{"compound": "Ti2CaS4", "space_group": "P2/m", "system": "Pb_{Ti} center (site 2 of 2), with 25% lead", "method": "vdW-DF2", "N(E) within ~0.4 eV of EF [states/eV per atom]": 0.528}